Computed values

Formula	Space group	Case	Theory	Mean nearest-neighbour (NN) spacing [Å]	Film thickness measured between the outermost atomic centers [Å]	Smallest interatomic separation [Å]
(110)-oriented Ga3PAs2 surface	Cmc21, orthorhombic	thickness t = 11.6 Å	hybrid DFT (HSE06)	2.383	11.30	2.298